{"formula": "ordered Ge0.5Si0.5O2", "sg": "Pmmm", "case": "cell parameters taken from SnSiO4", "xc": "PBE", "theoretical minimum direct energy gap [eV]": 0.690}
{"formula": "PdPtRu2Si2", "sg": "P-6m2", "xc": "PBE", "formation energy [eV per atom]": -0.31}
{"formula": "AlB2N3", "sg": "C2/m", "xc": "SCAN", "remark": "doubtful: it includes the strain energy of another functional's geometry", "formation energy [eV per atom]": -1.06}
{"formula": "Co2Cu2Al", "sg": "Imm2", "case": "-1.5% uniaxial strain along [100]", "xc": "PBEsol", "average volume per atom [Å3/atom]": 11.3}